First-principles data

1. the aqueous cleavage of the Si-O bond of SiF2-O in the ring SiF2O(SiH2O)4 (a cluster model of SiO2) by H3PO4, 3 further explicit waters, etchant at 1 mol/L, associative path: PBE0-D3(BJ)/SMD//B3LYP-D4 (remark: this method missed its lab check; in ωB97M-V/SMD it lies below a neighboring minimum, so is no barrier from that side) relative free energy of the second transition structure (H transfer) at 25 °C, with the sum of the isolated reactants set to zero 37.2 kJ mol⁻¹
2. OH⁻-induced splitting of SiH(OH)2-GeH3 (SiGe model cluster) at its Si–Ge bond under aqueous conditions, associative attack at 1 molar etchant, with 3 more water molecules included explicitly: LC-ωPBE-D3(BJ)/SMD//B3LYP-D4 (remark: this method missed its lab check; in ωB97M-V/SMD it lies below a neighboring minimum, so is no barrier from that side) ΔG‡(TS2) with respect to the separated reactants for Si–Ge bond scission at 25 °C 24.7 kJ mol⁻¹
3. aqueous oxidation of the Si-Si bond of SiF-Si at a corner of a ten-atom cage cut from silicon and capped with H, as on a (111) face (a cluster model of silicon) by HO2⁻, 1 M etchant, +3 explicit H2O, multi-step oxidation: ωB97M-V/SMD//B3LYP-D4 (remark: this method missed its lab check; no saddle was found, so a constrained structure stands in for it) free energy of the Si–Si cleavage transition state TS2 at 25 °C relative to the reactants at infinite separation 10.8 kJ mol⁻¹
4. aqueous-phase hydrolysis by H2O of the Si–O bond of the SiO_xN_y model cluster Si(NH2)3-OSiH3, associative reaction in pure water with 3 more waters included explicitly: r2SCAN-D4/SMD//B3LYP-D4 (remark: this method missed its lab check; in ωB97M-V/SMD it lies below a neighboring minimum, so is no barrier from that side) ΔG‡ of TS2 (2 H transfers) measured from the separated reactants at 25 °C 48.2 kJ mol⁻¹
5. aqueous-phase scission of the silicon–oxygen bond in Si(OSiH3)(OH)2-OSiH3 (a molecular model for SiO2) by HF, associative attack at 1 molar etchant, with 3 more water molecules included explicitly: DLPNO-CCSD(T)/CBS//B3LYP-D4 plus ωB97M-V/SMD solvation (remark: this method missed its lab check; in ωB97M-V/SMD it lies below a neighboring minimum, so is no barrier from that side) relative free energy of the second transition structure (H transfer) at 25 °C, with the sum of the isolated reactants set to zero 51.9 kJ mol⁻¹
6. aqueous-phase rupture of the Si–O linkage by HF in aluminum silicate modeled as the cluster Si(OH)3-OAl(OH)2(H2O), associative attack at 1 molar etchant, with 3 more water molecules included explicitly: PBE0-D3(BJ)/SMD//B3LYP-D4 (remark: this method missed its lab check; in ωB97M-V/SMD it lies below a neighboring minimum, so is no barrier from that side; includes the metal's uptake of water; the metal may hold too few waters; forms with a further bridge, which can be much lower, were left out) ΔG‡ of TS2 (2 H transfers) measured from the separated reactants at 25 °C 21.2 kJ mol⁻¹
7. acid hydrolysis of the Si–O bond in the SiO2 cluster model Si(OH)2F-OSiH3 by aqueous H3O⁺, 1 further explicit water, etchant at 1 mol/L, associative path: ωB97M-V/C-PCM//B3LYP-D4 (remark: this method missed its lab check; a structure keeps a stray imaginary mode; with so few waters the separated reactants lie too high, so the etchant seems too reactive) Gibbs free energy of TS2 (Si–O bond cleavage with H transfer) relative to the separated reactants at 25 °C 78.1 kJ mol⁻¹
8. aqueous-phase Si–O bond scission in the SiO2 cluster model Si(OSiH3)3-OH by HF in the presence of H3PO4, 3 more waters included explicitly, 1 mol dm⁻³ etchant with its components already associated, proceeds associatively: ωB97M-V/C-PCM//B3LYP-D4 (remark: this method missed its lab check; in ωB97M-V/SMD it lies below a neighboring minimum, so is no barrier from that side) relative free energy of the second transition structure (H transfer) at 25 °C, with the sum of the isolated reactants set to zero 40.4 kJ mol⁻¹, free energy at 25 °C of the third activated complex (2 hydrogen transfers) with the separated reactants taken as zero 41.0 kJ mol⁻¹
9. attack by water, facilitated by aqueous H2PO4⁻, that cleaves the Si–N linkage of a Si(NH2)3-N(SiH3)2 cluster representing silicon nitride, associative attack at 1 molar etchant, with 3 more water molecules included explicitly: ωB97M-V/C-PCM//B3LYP-D4 (remark: this method missed its lab check; in ωB97M-V/SMD it lies below a neighboring minimum, so is no barrier from that side) relative free energy of the second transition structure (H transfer) at 25 °C, with the sum of the isolated reactants set to zero 24.1 kJ mol⁻¹
10. the aqueous cleavage of the Si-N bond of SiF3-NHSiH3 (a cluster model of silicon nitride) by F⁻, no further explicit waters, etchant at 1 mol/L, associative path: PBE0-D3(BJ)/SMD//B3LYP-D4 (remark: this method missed its lab check; no saddle was found, so a constrained structure stands in for it; with so few waters the separated reactants lie too high, so the etchant seems too reactive) ΔG‡(TS2) with respect to the separated reactants for Si–N bond scission at 25 °C 107.8 kJ mol⁻¹
11. aqueous-phase oxidation of In(OH)2(H2O)-PH2 (a model cluster for InP) with H2O2 at the In-P bond, 1 M etchant, +3 explicit H2O, multi-step oxidation: r2SCAN-D4/SMD//B3LYP-D4 (remark: this method missed its lab check; in ωB97M-V/SMD it lies below a neighboring minimum, so is no barrier from that side; includes the metal's uptake of water; the metal may hold too few waters) ΔG‡ of TS2 (2 H transfers) measured from the separated reactants at 25 °C -308.5 kJ mol⁻¹
12. the aqueous cleavage of the Si-N bond of Si(OSi(OH)3)(OH)2-NHSiH3 (a cluster model of nitride with silica on it) by acid hydrolysis with H3O⁺, 3 further explicit waters, etchant at 1 mol/L, associative path: r2SCAN-D4/SMD//B3LYP-D4 (remark: this method missed its lab check; in ωB97M-V/SMD it lies below a neighboring minimum, so is no barrier from that side) relative free energy of the second transition structure (H transfer) at 25 °C, with the sum of the isolated reactants set to zero 17.7 kJ mol⁻¹
13. Si–O bond cleavage by HF in the low-k organosilicate cluster model Si(CH3)2(OH)-OH in aqueous solution, associative attack at 1 molar etchant, with 3 more water molecules included explicitly: PBE0-D3(BJ)/SMD//B3LYP-D4 (remark: this method missed its lab check; in ωB97M-V/SMD it lies below a neighboring minimum, so is no barrier from that side) free energy of the second transition state (Si–O bond breaking and 2 hydrogen transfers) with respect to the isolated reactants at 25 °C 76.4 kJ mol⁻¹
14. the aqueous cleavage of the B-O bond of B(OH)2-OSi(OH)3 (a cluster model of borosilicate glass) by acetic acid, 3 further explicit waters, etchant at 1 mol/L, associative path: ωB97M-V/C-PCM//B3LYP-D4 (remark: this method missed its lab check; in ωB97M-V/SMD it lies below a neighboring minimum, so is no barrier from that side) relative free energy of the second transition structure (H transfer) at 25 °C, with the sum of the isolated reactants set to zero 56.6 kJ mol⁻¹
15. the aqueous cleavage of the Si-O bond of Si(OSiH3)2F-OSiH3 (a cluster model of SiO2) by water (helped by NH4⁺), 3 further explicit waters, etchant at 1 mol/L, associative path: r2SCAN-D4/SMD//B3LYP-D4 (remark: this method missed its lab check; in ωB97M-V/SMD it lies below a neighboring minimum, so is no barrier from that side) relative free energy of the second transition structure (H transfer) at 25 °C, with the sum of the isolated reactants set to zero 47.0 kJ mol⁻¹, free energy of the third activated complex (H transfer) relative to the sum of the individual reactant free energies at 25 °C 53.9 kJ mol⁻¹, free energy of the Si–O bond-breaking transition state TS4 relative to the isolated reactants at 25 °C 60.9 kJ mol⁻¹
16. aqueous-phase scission of the silicon–oxygen bond in SiF3-OSi(OH)3 (a molecular model for SiO2) by HCl, 3 more waters included explicitly, 1 mol dm⁻³ etchant with its components already associated, proceeds associatively: ωB97M-V/SMD//B3LYP-D4 (remark: this method missed its lab check; in ωB97M-V/SMD it lies below a neighboring minimum, so is no barrier from that side) relative free energy of the second transition structure (H transfer) at 25 °C, with the sum of the isolated reactants set to zero 47.4 kJ mol⁻¹
17. Si–O bond cleavage in Si(OH)3-OSi(OH)3 (SiO2 cluster model) by HF2⁻ and NH4⁺ in aqueous solution, 3 more waters included explicitly, 1 mol dm⁻³ etchant with its components already associated, proceeds associatively: PBE0-D3(BJ)/SMD//B3LYP-D4 (remark: this method missed its lab check; in ωB97M-V/SMD it lies below a neighboring minimum, so is no barrier from that side) ΔG‡ of TS2 (2 H transfers) measured from the separated reactants at 25 °C 28.3 kJ mol⁻¹
18. aqueous-phase silicon–nitrogen bond hydrolysis assisted by H3PO4 in silicon nitride modeled as the Si(OH)3-NHSi(OH)3 cluster, associative attack at 1 molar etchant, with 3 more water molecules included explicitly: PBE0-D3(BJ)/SMD//B3LYP-D4 (remark: this method missed its lab check; a structure keeps a stray imaginary mode) Gibbs free energy of TS2 (Si–N bond cleavage with H transfer) relative to the separated reactants at 25 °C 34.0 kJ mol⁻¹
19. Si(NHSiH3)2F-NHSiH3 + HF reaction in water (Si–N bond breaking, silicon nitride cluster model), associative attack at 1 molar etchant, with 3 more water molecules included explicitly: DLPNO-CCSD(T)/CBS//B3LYP-D4 plus ωB97M-V/SMD solvation (remark: this method missed its lab check; in ωB97M-V/SMD it lies below a neighboring minimum, so is no barrier from that side) relative free energy of the second transition structure (H transfer) at 25 °C, with the sum of the isolated reactants set to zero 35.6 kJ mol⁻¹
20. aqueous cleavage of the Si-N bond of Si(NH2)3-NH2 (a cluster model of silicon nitride) by water (helped by acetic acid), associative attack at 1 molar etchant, with 3 more water molecules included explicitly: r2SCAN-D4/SMD//B3LYP-D4 (remark: this method missed its lab check; in ωB97M-V/SMD it lies below a neighboring minimum, so is no barrier from that side) relative free energy of the second transition structure (H transfer) at 25 °C, with the sum of the isolated reactants set to zero -24.9 kJ mol⁻¹
21. aqueous cleavage of the Hf-N bond of Hf(NH2)3-NHHf(NH2)3 (a cluster model of a nitrogen-rich nitride of Hf) by HCl, 1 M pre-complexed etchant, +3 explicit H2O, new metal-ligand bond forms first: PBE0-D3(BJ)/SMD//B3LYP-D4 (remark: this method missed its lab check; no saddle was found, so a constrained structure stands in for it; includes the metal's uptake of water; the metal may hold too few waters; forms with a further bridge, which can be much lower, were left out) ΔG‡(TS2) with respect to the separated reactants for Hf–N bond scission at 25 °C -378.1 kJ mol⁻¹
22. OH⁻-induced splitting of Si(GeH3)(OH)2-GeH3 (SiGe model cluster) at its Si–Ge bond under aqueous conditions, associative attack at 1 molar etchant, with 3 more water molecules included explicitly: LC-ωPBE-D3(BJ)/SMD//B3LYP-D4 (remark: this method missed its lab check; in ωB97M-V/SMD it lies below a neighboring minimum, so is no barrier from that side) ΔG‡(TS2) with respect to the separated reactants for Si–Ge bond scission at 25 °C 13.1 kJ mol⁻¹
23. the aqueous cleavage of the Si-N bond of Si(NHSiH3)3-NH2 (a cluster model of silicon nitride) by water, 3 further explicit waters, in pure water, associative path: ωB97M-V/C-PCM//B3LYP-D4 (remark: this method missed its lab check; in ωB97M-V/SMD it lies below a neighboring minimum, so is no barrier from that side) ΔG‡(TS2) with respect to the separated reactants for Si–N bond scission at 25 °C 3.6 kJ mol⁻¹
24. HF2⁻-induced splitting of Si(CH3)3-NHSiH3 (SiCN model cluster) at its Si–N bond under aqueous conditions, associative attack at 1 molar etchant, with 3 more water molecules included explicitly: r2SCAN-D4/SMD//B3LYP-D4 (remark: this method missed its lab check; in ωB97M-V/SMD it lies below a neighboring minimum, so is no barrier from that side) ΔG‡(TS2) with respect to the separated reactants for Si–N bond scission at 25 °C 47.1 kJ mol⁻¹